Calculated properties

amorphous Ga-Zn oxide (Ga:Zn = 5:1), O atom (bonded to 2 Ga and 1 Zn at 1.82 to 1.97 Å) (the higher in coupling of 2 such), defect-free, quenched sample 4 by HSE06 on r2SCAN geometries (remark: such values missed their lab check; a learned potential made the glass) -> NQCC C_Q for ¹⁷O 6.01 MHz